Calculated properties

hexagonal GaN, aluminum-hydrogen pair (Al_Ga–H_i), charge +1, Cs symmetry by PBEsol at r2SCAN's lattice -> H-N bond distance at the defect site 1.024 Å, average Al–N bond length over 4 bonds to the defect Al 1.893 Å
β-Si3N4, boron-hydrogen pair (B_Si–H_i), charge 0, C1 symmetry by HSE06 at r2SCAN's lattice -> H-N bond distance at the defect site 1.010 Å, H···A distance (A = nearest acceptor faced by the defect H, here N) 2.003 Å, average B–N bond length over 3 bonds to the defect B 1.496 Å